amorphous SiO$_{2}$ surface bearing 4.1 OH groups per nm², reaction O-H* + ZrCp(NMe2)3 → O-Zr(C5H5)(NMe2)2* + HNMe2 (with further changes of bonds; ZrCp(NMe2)3 = (cyclopentadienyl)tris(dimethylamido)zirconium), lateral cell area: 1.45 nm² by optB88-vdW//r²SCAN+rVV10 (remark: not checked against measurements; one patch of a glass that a learned potential made; the gaseous product is hardly bound there; the slab has a lower form) -> reaction energy (from the separated reactants to the adsorbed products) -2.19 eV
the reaction MoO(OH)Cl2* → MoO2Cl2* + H* on Si-terminated hexagonal MoSi2(10-11) by rev-vdW-DF2 (remark: this method puts whole depositions too far uphill) -> reaction energy (each species adsorbed separately) -0.74 eV
bond cleavage in HCOOH* yielding COOH* and H* on the (0001) facet of Ru after preadsorption of 1.3 C5H4Et per nm², simulation cell of 1.59 nm² in the surface plane by optB88-vdW//rev-vdW-DF2 (remark: not checked against measurements) -> reaction energy (each species adsorbed separately) -0.82 eV
clean Mo(110), reaction [C5H7O2]* + Ru(tmm)(CO)3 → [C5H7O2]Ru(tmm)(CO)2* + CO (Ru(tmm)(CO)3 = tricarbonyl(trimethylenemethane)ruthenium) at a full inhibitor layer of acetylacetone (enol) (bound by Hacac → C5H7O2* + ½ H2; 3.3 per nm²), lateral cell area: 1.54 nm² by optB88-vdW//r²SCAN+rVV10 (remark: not checked against measurements) -> reaction energy (from the separated reactants to the adsorbed products) 2.05 eV, reaction energy (from the separated reactants to the separated products) 2.09 eV
NiAl(110) with 4.3 Cl per nm² on its terrace, etch step *AlCl + *Cl → AlCl2(g) (the Al is an adatom, and takes Cl from the terrace), 0.92 nm² cell by r²SCAN+rVV10 (remark: not checked against measurements; the open-shell product is less sure) -> reaction energy (to the separated products) 3.00 eV, desorption energy of the gaseous product 3.38 eV
CN* → C* + N* on Ir(111) by r²SCAN+rVV10//rev-vdW-DF2 (remark: not checked against measurements) -> reaction energy (each species adsorbed separately) -0.60 eV
surface step CoCl$_{2}$* + SiH$_{3}$* → CoCl* + SiH$_{3}$Cl* on the Co/Si-terminated (100) face of CoSi by r²SCAN+rVV10//rev-vdW-DF2 (remark: this method puts whole depositions too far uphill; the energy of spin polarization is rev-vdW-DF2's; the slab's lower magnetic state isn't used) -> reaction energy (each species adsorbed separately) 0.74 eV
otherwise Br-passivated Si(001)-2×1 surface, reaction BH3(g) → BH2* + H* (dissociative adsorption) at the two atoms of one dimer (bare Si and bare Si), 2.36 nm² slab cell by rev-vdW-DF2//r²SCAN+rVV10 (remark: not checked against measurements) -> reaction energy (from the separated reactants to the product) -2.09 eV
amorphous WO3 with 4.1 OH per nm² (a model of tungsten's native oxide), reaction HfCp2Cl2 → Hf(C5H5)2Cl* + Cl* (HfCp2Cl2 = dichlorobis(cyclopentadienyl)hafnium), 1.46 nm² cell by optB88-vdW//r²SCAN+rVV10 (remark: not checked against measurements; one patch of a glass that a learned potential made) -> reaction energy (from the separated reactants to the adsorbed products) -1.12 eV
reaction SiC* → C* + Si* on Si-terminated tetragonal WSi2(112) by RPBE//rev-vdW-DF2 (remark: not checked against measurements; the surface itself rearranges) -> reaction energy (each species adsorbed separately) 0.68 eV
dissociation of adsorbed CHNH into HCN* and H* on Si-terminated NiSi$_{2}$(111) by RPBE//rev-vdW-DF2 (remark: not checked against measurements) -> reaction energy (each species adsorbed separately) 0.25 eV
bare W(110), reaction Si2Cl6 → Si(SiCl3)Cl2* + Cl* at a full inhibitor layer of aniline (bound by aniline → C6H6N* + ½ H2; 2.0 per nm²), 1.48 nm² cell by optB88-vdW//r²SCAN+rVV10 (remark: not checked against measurements; other bonds change too) -> reaction energy (from the separated reactants to the adsorbed products) -2.17 eV
scission of surface-bound CF$_{3}$C(O)O into surface-bound CF$_{3}$ and CO$_{2}$ on Rh(111) by rev-vdW-DF2 (remark: not checked against measurements) -> reaction energy (each species adsorbed separately) 0.17 eV
(110) surface of niobium carrying 0.8 F per nm² on the terrace, etch step *NbF + *F → NbF2(g) (the Nb is an adatom, and takes F from the terrace), lateral cell area of 1.23 nm² by r²SCAN+rVV10 (remark: not checked against measurements) -> reaction energy (to the adsorbed products, before desorption) -0.33 eV
hydrogenated amorphous silicon carbonitride (SiCN:H) with 39% H (modelled as Si36N22C28H54), reaction Si-CH3 + CH3OH → Si-OCH3 + CH4 of one molecule with one Si-CH3 bond, at one 1.87 Å bond picked as typical, with the attacked Si bonded to 1 H and 3 C, and the leaving C to 3 H and 1 Si at angles of 105°, 113° and 114° to the bond by r²SCAN on r²SCAN+rVV10 geometries (remark: the same calculation in r2SCAN+rVV10 missed its lab check on reaction energies; the glass is a bond-switching model) -> reaction energy (from the free gas and the empty glass, with the by-product removed to the gas, negative if favourable) -1.24 eV
reaction Al(C2H5)2(Cp)* → Al(C2H5)(Cp)* + C2H5* on Al/Ir-terminated IrAl(110) by RPBE//rev-vdW-DF2 (remark: this method puts whole depositions too far uphill) -> reaction energy (each species adsorbed separately) -0.49 eV